CaIrSn$_{5}$ [No. 123] | r2SCAN | bulk modulus B$_{0}$: 70 GPa
V2Pd13 [P-1] | r2SCAN | shear modulus of elasticity: 64.9 GPa | Young's modulus: 174 GPa | Poisson's ratio: 0.34 | crystal density: 11.2 g/cm3 | K: 182 GPa | A$_{U}$: 1.1
Ag$_{2}$SeF$_{6}$ [No. 12] | r2SCAN | effective electron mass in the b direction: 0.79 m₀ | electron effective mass at 2° from the c axis: 1.5 m₀ | electron effective mass at 2° from the normal to the bc plane: 2.6 m₀
RbAgZnCl4 [P21/m] | r2SCAN+rVV10 | average net Bader charge per Rb atom: 0.88 e | average net Bader charge per Ag atom: 0.61 e | average net Bader charge per Zn atom: 1.15 e | average net Bader charge per Cl atom: -0.66 e
Sr$_{7}$CaCo$_{4}$Fe$_{4}$O$_{24}$ [No. 160] | r2SCAN+U | orbital-resolved DOS at E$_{F}$ for Sr 4d (eV⁻¹ per Sr atom): 0.003 | orbital-resolved DOS at E$_{F}$ for Ca 3d (eV⁻¹ per Ca atom): 0.002 | orbital-resolved DOS at E$_{F}$ for Co 3d (eV⁻¹ per Co atom): 0.12 | orbital-resolved DOS at E$_{F}$ for Fe 3d (eV⁻¹ per Fe atom): 0.10 | orbital-resolved DOS at E$_{F}$ for O 2p (eV⁻¹ per O atom): 0.17
CoInZrS$_{3}$ [No. 63] | r2SCAN | m$_{e}$* along a: 0.35 m₀ | electron mass parallel to the c-axis: 3.3 m₀ | effective electron mass in the b direction: 3.7 m₀
Tl$_{3}$USn$_{2}$S$_{6}$ [No. 12] | r2SCAN+rVV10 | average electron effective mass: 4.50 m₀
Sc$_{2}$Co [No. 12] | r2SCAN | plasma frequency: 1.78 eV | v$_{F}$,rms: 1.95 ×10⁵ m/s | resistivity–mean free path product (ρλ): 33.0 ×10⁻¹⁶ Ω m² | minimum plasma frequency: 1.61 eV | maximum plasma frequency: 1.95 eV | product of resistivity and electron mean free path along the most favourable axis: 30.4 ×10⁻¹⁶ Ω m²
CuSbS [No. 31] | r2SCAN | unscreened Drude plasma energy: 4.14 eV | smallest principal value of unscreened ħω_p: 3.13 eV | position of the lowest plasmon resonance: 18.41 eV | percentage of solar radiation absorbed by an opaque slab: 45 % | daylight transmission at 10 nm thickness: 29 % | spectral width of the indefinite-permittivity range: 0.00 eV
Ti$_{8}$C$_{4}$N$_{3}$ [No. 12] | r2SCAN | average interband contribution to Im(ε) in the 800–2500 nm range: 30
Ba$_{3}$CdSi$_{2}$O$_{8}$ [No. 164] | r2SCAN shifted to the HSE06 gap | static index of refraction (electronic only): 1.80 | high-frequency dielectric constant: 3.24 | index of refraction n for 589 nm light: 1.82 | long-wavelength Δn: 0.044 | birefringence Δn at 589 nm: 0.047 | constringence: 52
MgCr$_{2}$O$_{6}$ [No. 38] | r2SCAN+U | opposite-spin valence band edge below the VBM: 0.37 eV | width of the fully spin-polarized energy window above the CBM: 0.57 eV